First-principles data

## Y4Zr3O12 (No. 2), zirconium monovacancy, site 2i at 0.15 0.6 0.33
r²SCAN with HSE06 band edges results
unpaired electrons (charge +4): 2
unpaired electrons (charge +3): 1
unpaired electrons (charge +2): 0.00
unpaired electrons (charge +1): 1
unpaired electrons (charge 0): 0.00
unpaired electrons (charge -1): 1